Computed values

amorphous indium gallium zinc oxide with an atomic ratio of In:Ga:Zn = 1:3:2, Zn atom (bonded to 4 O; 2.84 Å from the defect) at interstitial H (charge -1; as a hydroxyl; nearest metals Zn at 2.4 Å, Zn at 2.5 Å, Zn at 2.8 Å, In at 2.9 Å and Ga at 2.9 Å); LAK on r²SCAN geometries (remark: such values missed their lab check; a learned potential made the glass; metals trap two of the electrons, and in HSE06 such forms are almost never as stable as charge +1); QCC C_Q for Zn-67: 13.2 MHz
amorphous indium gallium zinc oxide with an atomic ratio of In:Ga:Zn = 1:1:4, Zn atom (bonded to 5 O; to 4 O without the defect; 3.02 Å from the defect) at an O vacancy (charge 0; the missing O was bonded to 4 Zn; nearest metals Zn at 1.7 Å, Zn at 1.9 Å, Zn at 1.9 Å, Zn at 3.0 Å and In at 3.4 Å); r²SCAN (remark: such values missed their lab check; a learned potential made the glass); QCC C_Q for Zn-67: 38.5 MHz; quadrupolar asymmetry parameter η_Q: 0.29
amorphous In-Ga-Zn oxide (In:Ga:Zn = 1:3:6), Zn atom (bonded to 5 O; to 4 O without the defect; 2.46 Å from the defect) at interstitial H (charge -1; as a hydroxyl; nearest metals Zn at 2.5 Å, Ga at 2.5 Å, In at 2.6 Å, Zn at 2.6 Å and Zn at 2.9 Å); LAK on r²SCAN geometries (remark: such values missed their lab check; a learned potential made the glass; metals trap two of the electrons, and in HSE06 such forms are almost never as stable as charge +1; includes a lasting rearrangement of the glass); QCC C_Q for Zn-67: -8.1 MHz
amorphous indium gallium zinc oxide with an atomic ratio of In:Ga:Zn = 3:1:2, Zn atom (bonded to 4 O; 3.57 Å from the defect) at an O vacancy (charge +2; the missing O was bonded to 2 In and 2 Zn; nearest metals Zn at 1.9 Å, In at 2.2 Å, In at 2.3 Å, Zn at 2.5 Å and In at 3.6 Å); r²SCAN (remark: such values missed their lab check; a learned potential made the glass); QCC C_Q for Zn-67: -18.7 MHz; quadrupolar asymmetry parameter η_Q: 0.54
amorphous gallium zinc oxide with an atomic Ga:Zn ratio of 1:5, Zn atom (with a share of the trapped electrons; neighbours O at 1.99, 1.99 and 2.04 Å; nearest metal Ga at 2.41 Å; 4.89 Å from the defect) at an O vacancy holding one H (charge -1; as H on metal; the missing O was bonded to 1 Ga and 2 Zn; nearest metals Zn at 1.8 Å, Zn at 2.1 Å, Zn at 2.7 Å, Zn at 2.7 Å and Ga at 2.9 Å); r²SCAN (remark: such values missed their lab check; a learned potential made the glass; metals trap two of the electrons, and in HSE06 such forms are almost never as stable as charge +1); QCC C_Q for Zn-67: -12.6 MHz; quadrupolar asymmetry parameter η_Q: 0.64
low-density non-crystalline InGaZnO4 (mass density 5.24 g/cm³), Zn atom (neighbours O at 1.84, 1.91 and 1.99 Å; nearest metal Ga at 2.73 Å; 2.75 Å from the defect) at an O vacancy (charge +2; the missing O was bonded to 2 Ga and 1 Zn; nearest metals Zn at 2.8 Å, Ga at 3.0 Å, Ga at 3.1 Å, Ga at 3.1 Å and Zn at 3.1 Å); r²SCAN (remark: such values missed their lab check; a learned potential made the glass; includes a lasting rearrangement of the glass); QCC C_Q for Zn-67: 47.5 MHz; quadrupolar asymmetry parameter η_Q: 0.72
amorphous indium gallium zinc oxide with an atomic ratio of In:Ga:Zn = 2:1:2, Zn atom (bonded to 4 O; 3.77 Å from the defect) at interstitial H (charge -1; as H on metal; nearest metals Zn at 1.7 Å, In at 1.8 Å, In at 2.4 Å, In at 3.1 Å and Zn at 3.6 Å); HSE06 on r²SCAN geometries (remark: such values missed their lab check; a learned potential made the glass; usually not the lowest form at this charge); QCC C_Q for Zn-67: -25.6 MHz
amorphous Ga-Zn oxide (Ga:Zn = 2:1), Zn atom (neighbours O at 1.96, 2.00, 2.06, 2.11 and 2.17 Å; nearest metal Ga at 2.75 Å; 3.37 Å from the defect) at an O vacancy (charge +2; the missing O was bonded to 3 Ga; nearest metals Ga at 2.4 Å, Ga at 2.5 Å, Ga at 2.6 Å, Ga at 2.8 Å and Zn at 3.0 Å); LAK on r²SCAN geometries (remark: such values missed their lab check; a learned potential made the glass; includes a lasting rearrangement of the glass); QCC C_Q for Zn-67: 25.4 MHz; quadrupolar asymmetry parameter η_Q: 0.45
amorphous indium gallium zinc oxide with an atomic ratio of In:Ga:Zn = 4:2:3, Zn atom (bonded to 4 O; 2.39 Å from the defect) at interstitial H (charge +1; as a hydroxyl; nearest metals Ga at 2.3 Å, Zn at 2.4 Å, Ga at 2.8 Å, In at 3.1 Å and Zn at 3.2 Å); r²SCAN (remark: such values missed their lab check; a learned potential made the glass); QCC C_Q for Zn-67: 19.5 MHz; quadrupolar asymmetry parameter η_Q: 0.06
amorphous In-Zn oxide (In:Zn = 1:2), Zn atom (bonded to 4 O; 2.18 Å from the defect) at an O vacancy (charge +2; the missing O was bonded to 3 In and 2 Zn; nearest metals Zn at 2.2 Å, In at 2.4 Å, In at 2.4 Å, Zn at 2.4 Å and In at 2.6 Å); LAK on r²SCAN geometries (remark: such values missed their lab check; a learned potential made the glass); QCC C_Q for Zn-67: -12.8 MHz
amorphous indium gallium zinc oxide with an atomic ratio of In:Ga:Zn = 2:1:3, Zn atom (bonded to 5 O; 3.57 Å from the defect) at an O vacancy holding one H (charge -1; as H on metal; the missing O was bonded to 2 In and 2 Zn; nearest metals Zn at 1.9 Å, In at 1.9 Å, Zn at 2.3 Å, In at 2.6 Å and Zn at 3.7 Å); LAK on r²SCAN geometries (remark: such values missed their lab check; a learned potential made the glass; it may ionize in a larger cell; metals trap two of the electrons, and in HSE06 such forms are almost never as stable as charge +1); QCC C_Q for Zn-67: 15.3 MHz
amorphous indium gallium zinc oxide with an atomic ratio of In:Ga:Zn = 2:1:1, Zn atom (bonded to 4 O; 3.65 Å from the defect) at an O vacancy holding one H (charge -1; as H on metal; the missing O was bonded to 3 In and 1 Zn; nearest metals Zn at 1.9 Å, In at 2.2 Å, In at 2.2 Å, In at 2.8 Å and Zn at 3.5 Å); HSE06 on r²SCAN geometries (remark: such values missed their lab check; a learned potential made the glass; it may ionize in a larger cell; metals trap two of the electrons, and in HSE06 such forms are almost never as stable as charge +1); QCC C_Q for Zn-67: 24.7 MHz
amorphous indium zinc oxide with an atomic In:Zn ratio of 1:1, Zn atom (bonded to 4 O; 3.87 Å from the defect) at an O vacancy holding one H (charge -1; as H on metal; the missing O was bonded to 4 In; nearest metals In at 1.9 Å, In at 2.1 Å, In at 2.3 Å, In at 2.6 Å and Zn at 3.1 Å); r²SCAN (remark: such values missed their lab check; a learned potential made the glass; it may ionize in a larger cell; metals trap two of the electrons, and in HSE06 such forms are almost never as stable as charge +1); QCC C_Q for Zn-67: 26.3 MHz; quadrupolar asymmetry parameter η_Q: 0.70
amorphous gallium zinc oxide with an atomic Ga:Zn ratio of 1:2, Zn atom (bonded to 4 O; 2.52 Å from the defect) at interstitial H (charge -1; as a hydroxyl; nearest metals Ga at 2.4 Å, Zn at 2.5 Å, Zn at 2.5 Å, Zn at 2.6 Å and Zn at 3.0 Å); r²SCAN (remark: such values missed their lab check; a learned potential made the glass; it may ionize in a larger cell; metals trap two of the electrons, and in HSE06 such forms are almost never as stable as charge +1); QCC C_Q for Zn-67: -14.9 MHz; quadrupolar asymmetry parameter η_Q: 0.70
amorphous gallium zinc oxide with an atomic Ga:Zn ratio of 5:1, Zn atom (bonded to 4 O; 3.53 Å from the defect) at an O vacancy holding one H (charge -1; as H on metal; the missing O was bonded to 3 Ga; nearest metals Ga at 1.3 Å, Ga at 2.0 Å, Ga at 2.4 Å, Ga at 3.0 Å and Ga at 3.5 Å); r²SCAN (remark: such values missed their lab check; a learned potential made the glass; metals trap two of the electrons, and in HSE06 such forms are almost never as stable as charge +1); QCC C_Q for Zn-67: 21.8 MHz; quadrupolar asymmetry parameter η_Q: 0.87
amorphous indium zinc oxide with an atomic In:Zn ratio of 1:3, Zn atom (bonded to 4 O; 3.45 Å from the defect) at an O vacancy holding one H (charge +1; as H on metal; the missing O was bonded to 1 In and 3 Zn; nearest metals Zn at 1.9 Å, In at 2.1 Å, Zn at 2.3 Å, Zn at 2.8 Å and Zn at 3.2 Å); LAK on r²SCAN geometries (remark: such values missed their lab check; a learned potential made the glass); QCC C_Q for Zn-67: 38.7 MHz
amorphous indium gallium zinc oxide with an atomic ratio of In:Ga:Zn = 1:2:1, Zn atom (bonded to 4 O; 3.37 Å from the defect) at an O vacancy holding one H (charge +1; as H on metal; the missing O was bonded to 1 In, 1 Ga and 1 Zn; nearest metals Ga at 1.8 Å, In at 2.1 Å, Zn at 2.5 Å, Ga at 2.8 Å and Zn at 3.4 Å); r²SCAN (remark: such values missed their lab check; a learned potential made the glass); QCC C_Q for Zn-67: -21.7 MHz; quadrupolar asymmetry parameter η_Q: 0.74
amorphous indium zinc oxide with an atomic In:Zn ratio of 2:1, Zn atom (neighbours O at 2.04, 2.04, 2.06, 2.25 and 2.30 Å; nearest metal In at 3.01 Å; 2.76 Å from the defect) at interstitial H (charge +1; as a hydroxyl; nearest metals Zn at 2.4 Å, In at 2.7 Å, In at 2.7 Å, Zn at 2.8 Å and In at 2.9 Å); LAK on r²SCAN geometries (remark: such values missed their lab check; a learned potential made the glass; includes a lasting rearrangement of the glass; the sign means little, as η is near 1); QCC C_Q for Zn-67: 20.6 MHz; quadrupolar asymmetry parameter η_Q: 0.94
amorphous In-Ga-Zn oxide (In:Ga:Zn = 5:1:6), Zn atom (bonded to 4 O; 3.56 Å from the defect) at an O vacancy holding one H (charge +1; as H on metal; the missing O was bonded to 1 In, 1 Ga and 2 Zn; nearest metals Zn at 1.9 Å, In at 2.0 Å, Ga at 2.9 Å, Zn at 3.5 Å and Zn at 3.6 Å); LAK on r²SCAN geometries (remark: such values missed their lab check; a learned potential made the glass; includes a lasting rearrangement of the glass); QCC C_Q for Zn-67: 34.7 MHz
amorphous indium gallium zinc oxide with an atomic ratio of In:Ga:Zn = 3:1:1, Zn atom (bonded to 4 O; 2.71 Å from the defect) at interstitial H (charge -1; as H on metal; nearest metals Ga at 1.7 Å, In at 1.8 Å, Zn at 2.7 Å, In at 3.2 Å and In at 3.3 Å); LAK on r²SCAN geometries (remark: such values missed their lab check; a learned potential made the glass; usually not the lowest form at this charge; the sign means little, as η is near 1); QCC C_Q for Zn-67: 17.7 MHz
amorphous In-Zn oxide (In:Zn = 1:5), Zn atom (bonded to 5 O; 3.56 Å from the defect) at an O vacancy holding two H (charge 0; as two H on metals; the missing O was bonded to 1 In and 3 Zn; nearest metals Zn at 2.0 Å, Zn at 2.1 Å, In at 2.4 Å, Zn at 2.6 Å and Zn at 2.6 Å); HSE06 on r²SCAN geometries (remark: such values missed their lab check; a learned potential made the glass); QCC C_Q for Zn-67: 19.3 MHz
amorphous In-Ga-Zn oxide (In:Ga:Zn = 2:2:1), Zn atom (bonded to 4 O; 3.22 Å from the defect) at interstitial H (charge -1; as a hydroxyl; nearest metals Ga at 2.3 Å, In at 2.5 Å, In at 2.7 Å, In at 2.9 Å and Zn at 3.2 Å); LAK on r²SCAN geometries (remark: such values missed their lab check; a learned potential made the glass; metals trap two of the electrons, and in HSE06 such forms are almost never as stable as charge +1); QCC C_Q for Zn-67: 25.6 MHz